Calculated properties

formula & theory & result \\
\hline
chemisorbed O on 1 ML Fe/Mo(110) & r²SCAN (VASP) & E$_{ad}$ of O at 1/4 ML coverage -3.65 eV; O adsorption energy (θ = 1/4 → 1/2 ML) -2.79 eV; adsorption energy of oxygen on increasing the coverage from 1/2 to 1 ML -2.00 eV; wavenumber of the perpendicular mode of adsorbed O at 1/4 ML 438 cm-1 \\
oxygen on Nb(110) & r²SCAN (VASP, free layers: 2, k points: 12, layers: 4) & E$_{ad}$ of O at 1/4 ML coverage -4.99 eV; work function change at 1/4 ML -0.17 eV \\
oxygen on a monolayer of Pt on Ag(111) at +3.4% strain & PET-MAD (a learned potential) & E$_{ad}$ of O at 1/4 ML coverage -3.16 eV; O adsorption energy (θ = 1/4 → 1/2 ML) -2.10 eV; adsorption energy of oxygen on increasing the coverage from 1/2 to 1 ML -0.454 eV; wavenumber of the perpendicular mode of adsorbed O at 1/4 ML 289 cm-1 \\
O on Pt–Ir–Pt(111) & the mean of r²SCAN and BEEF-vdW & E$_{ad}$ of O at 1/4 ML coverage -0.96 eV; O adsorption energy (θ = 1/4 → 1/2 ML) -0.537 eV; adsorption energy of oxygen on increasing the coverage from 1/2 to 1 ML 0.365 eV; work function change at 1/4 ML 0.35 eV; wavenumber of the perpendicular mode of adsorbed O at 1/4 ML 428 cm-1; energy change ΔE for reversing the order of the top two layers beneath an oxygen adlayer -0.19 eV per atom \\
oxygen on a monolayer of Y on Pb on Y(0001) at -2% strain & PET-MAD (a learned potential) & E$_{ad}$ of O at 1/4 ML coverage -7.76 eV; O adsorption energy (θ = 1/4 → 1/2 ML) -7.59 eV; adsorption energy of oxygen on increasing the coverage from 1/2 to 1 ML -7.56 eV; wavenumber of the perpendicular mode of adsorbed O at 1/4 ML 334 cm-1 \\
O/Ti(0001) (ε = +3%) & PET-MAD (a learned potential, free layers: 1, layers: 3) & E$_{ad}$ of O at 1/4 ML coverage -7.30 eV; O adsorption energy (θ = 1/4 → 1/2 ML) -7.20 eV; adsorption energy of oxygen on increasing the coverage from 1/2 to 1 ML -6.39 eV; wavenumber of the perpendicular mode of adsorbed O at 1/4 ML 487 cm-1 \\
O/Pd(111) (ε = -2%) & the mean of r²SCAN and BEEF-vdW & E$_{ad}$ of O at 1/4 ML coverage -1.26 eV; O adsorption energy (θ = 1/4 → 1/2 ML) -0.434 eV; adsorption energy of oxygen on increasing the coverage from 1/2 to 1 ML 0.929 eV; work function change at 1/4 ML 0.55 eV; wavenumber of the perpendicular mode of adsorbed O at 1/4 ML 462 cm-1; energy change ΔE for reversing the order of the top two layers beneath an oxygen adlayer 0.00 eV per atom \\
oxygen on a monolayer of Re on Os(0001) at +2% strain & r²SCAN (our DFT code) & E$_{ad}$ of O at 1/4 ML coverage -3.91 eV; work function change at 1/4 ML 0.042 eV \\
O/Zr(0001) (ε = -1.3%) & RPA (GPAW) & E$_{ad}$ of O at 1/4 ML coverage -6.02 eV; O adsorption energy (θ = 1/4 → 1/2 ML) -5.91 eV; adsorption energy of oxygen on increasing the coverage from 1/2 to 1 ML -5.44 eV \\
O/Cu(111) (ε = +10%) & HSE06 (VASP) & E$_{ad}$ of O at 1/4 ML coverage -1.36 eV; O adsorption energy (θ = 1/4 → 1/2 ML) -0.537 eV; adsorption energy of oxygen on increasing the coverage from 1/2 to 1 ML 0.974 eV; work function change at 1/4 ML 0.62 eV \\
O/Pt(111) (ε = +2.4%) & the mean of r²SCAN and BEEF-vdW & E$_{ad}$ of O at 1/4 ML coverage -1.30 eV; O adsorption energy (θ = 1/4 → 1/2 ML) -0.847 eV; adsorption energy of oxygen on increasing the coverage from 1/2 to 1 ML 0.186 eV; work function change at 1/4 ML 0.17 eV; energy change ΔE for reversing the order of the top two layers beneath an oxygen adlayer 0.00 eV per atom \\
O on Pt/Cu/Pt(111) (ε = -2.7%) & PET-MAD (a learned potential) & E$_{ad}$ of O at 1/4 ML coverage -1.60 eV; O adsorption energy (θ = 1/4 → 1/2 ML) -0.778 eV; adsorption energy of oxygen on increasing the coverage from 1/2 to 1 ML 0.354 eV; wavenumber of the perpendicular mode of adsorbed O at 1/4 ML 477 cm-1 \\
O* on the Rh monolayer of Rh/Os/Ru(0001) & PET-MAD (a learned potential) & E$_{ad}$ of O at 1/4 ML coverage -2.69 eV; O adsorption energy (θ = 1/4 → 1/2 ML) -2.20 eV; adsorption energy of oxygen on increasing the coverage from 1/2 to 1 ML -1.10 eV; wavenumber of the perpendicular mode of adsorbed O at 1/4 ML 477 cm-1 \\
chemisorbed O on 1 ML Pt/Rh(111) strained by -0.5% & PET-MAD (a learned potential) & E$_{ad}$ of O at 1/4 ML coverage -1.46 eV; O adsorption energy (θ = 1/4 → 1/2 ML) -0.742 eV; adsorption energy of oxygen on increasing the coverage from 1/2 to 1 ML 0.58 eV; wavenumber of the perpendicular mode of adsorbed O at 1/4 ML 468 cm-1 \\
oxygen on a monolayer of Pd on Pd on Pt(111) at +2.2% strain & the mean of r²SCAN and BEEF-vdW & E$_{ad}$ of O at 1/4 ML coverage -1.42 eV; O adsorption energy (θ = 1/4 → 1/2 ML) -0.832 eV; adsorption energy of oxygen on increasing the coverage from 1/2 to 1 ML 0.328 eV; work function change at 1/4 ML 0.52 eV; wavenumber of the perpendicular mode of adsorbed O at 1/4 ML 405 cm-1; energy change ΔE for reversing the order of the top two layers beneath an oxygen adlayer 0.00 eV per atom \\
chemisorbed O on 1 ML Ag/Au(111) & the mean of r²SCAN and BEEF-vdW & E$_{ad}$ of O at 1/4 ML coverage -0.447 eV; O adsorption energy (θ = 1/4 → 1/2 ML) 0.542 eV; adsorption energy of oxygen on increasing the coverage from 1/2 to 1 ML 1.53 eV; work function change at 1/4 ML 1.1 eV; wavenumber of the perpendicular mode of adsorbed O at 1/4 ML 378 cm-1; energy change ΔE for reversing the order of the top two layers beneath an oxygen adlayer 0.026 eV per atom \\